We ran MACE-MPA-0 (machine-learned potential) on a two-dimensional crystal of B1 N1 [Fmm2, orthorhombic] (1 layer) (remark: doubtful: it includes the strain energy of another functional's geometry) and found that its formation energy per atom is -1.28 eV atom⁻¹.
When Hf2TaNb2C5 (hafnium tantalum niobium carbide) [C2/m, monoclinic] is calculated with r2SCAN+rVV10 (remark: doubtful: it includes the strain energy of another functional's geometry), the formation energy per atom is -0.90 eV atom⁻¹.
When ordered In0.2Ga0.4Al0.4As0.2P0.8 [Cm, monoclinic] is calculated with MACE-MPA-0 (machine-learned potential), the formation energy per atom is -0.44 eV atom⁻¹.
We ran DFT-PBEsol on Zr2Ti2NbN5 (zirconium titanium niobium nitride) [Immm, orthorhombic] and found that its formation energy per atom is -1.78 eV atom⁻¹.
We ran MACE-MPA-0 (machine-learned potential) on HfTe2 (hafnium telluride) [P-3m1, trigonal] (remark: doubtful: it includes the strain energy of another functional's geometry) and found that its formation energy per atom is -0.83 eV atom⁻¹.
We ran rSCAN on Li2ZnSi3 (lithium zinc silicide) [P3m1, trigonal] (remark: doubtful: it includes the strain energy of another functional's geometry) and found that its formation energy per atom is -0.13 eV atom⁻¹.
When a two-dimensional crystal of Bi1 In1 Sb2 Te6 [Cm, monoclinic] (1 layer) is calculated with PET-OMat-S (machine-learned potential) (remark: doubtful: it includes the strain energy of another functional's geometry), the formation energy per atom is -0.18 eV atom⁻¹.
We ran PET-MAD-S 1.6 (machine-learned potential) on HfSc3N4 (hafnium scandium nitride) [Pm-3m, cubic] and found that its formation energy per atom is -2.21 eV atom⁻¹.
When Ba2BiPbO6 (barium bismuth lead oxide) [C2/m, monoclinic] is calculated with SevenNet-l3i5 (machine-learned potential), the formation energy per atom is -1.77 eV atom⁻¹.
We ran PET-OMat-S (machine-learned potential) on MoSi2-type Ti2Pd [I4/mmm, tetragonal] and found that its formation energy per atom is -0.46 eV atom⁻¹.
We ran DFT-PBEsol on ordered Ta0.25Nb0.75N [Fmm2, orthorhombic] and found that its formation energy per atom is -1.37 eV atom⁻¹.
We ran LAK on ordered BiSBr0.75Cl0.25 [Pm, monoclinic] (remark: doubtful: it includes the strain energy of another functional's geometry) and found that its formation energy per atom is -0.73 eV atom⁻¹.
When Co1 Ge2 Pt4 Ru2 Si2 [P3m1, trigonal] is calculated with MACE-MPA-0 (machine-learned potential), the formation energy per atom is -0.24 eV atom⁻¹.
When Zr2HfTiGe4Si4 [C2] is calculated with PET-OMat-S (machine-learned potential), the formation energy per atom is -0.48 eV atom⁻¹.
When ordered CuIn0.25Ga0.25Al0.5O2 [P2/m, monoclinic] is calculated with PBE+D3(BJ) (remark: doubtful: it includes the strain energy of another functional's geometry), the formation energy per atom is -1.59 eV atom⁻¹.
We ran rev-vdW-DF2 on a two-dimensional crystal of Mn1 P1 Se3 [C2/m, monoclinic] (1 layer) and found that its formation energy per atom is -0.14 eV atom⁻¹.